| crystal | space group | system | method | remark | result |
|---|---|---|---|---|---|
| monoclinic ZrO2 | P21/c | C on O's site next to interstitial F | HSE06 | C_O–F_i(+4) can rearrange into a lower defect; C_O–F_i can rearrange into a lower defect; F_i can rearrange into a lower defect | E_bind ((C(O)-F(i))[+4] from C(O)[+5] + F(i)[-1], positive = bound) 2.47 eV |
| LaZnPO(100) slab | P4/nmm, tetragonal | LaZnPO termination above LaZnPO, from the bulk band edges | r²SCAN | - | ionization potential (IP) 3.94 eV |
| Ba4Zr3S10 | I4/mmm | (001) surface, ending in S over Ba | r2SCAN+rVV10 | - | Δz of surface S (positive away from the slab center) 0.01 Å |
| Mg2Al2S5 | P-3m1, trigonal | Tm on the Mg site (Tm(Mg)), under the most favorable growth conditions for the defect | r2SCAN+rVV10 with HSE06 band edges | - | defect formation energy at the valence band maximum (q = +1) -2.06 eV |